According to DFT-r2SCAN, Mg4InSn (#123) has a formation enthalpy of -0.2 eV per atom.
At the DFT-HSE06 level, YCu4Al (F-43m) (remark: doubtful: it includes the strain energy of another functional's geometry) shows a formation enthalpy of -0.3 eV per atom.
According to DFT-r2SCAN, Ta3Sn (#223) has a formation enthalpy of -0.1 eV per atom.
According to DFT-r2SCAN, CaZn2GeSi (#119) has a formation enthalpy of -0.2 eV per atom.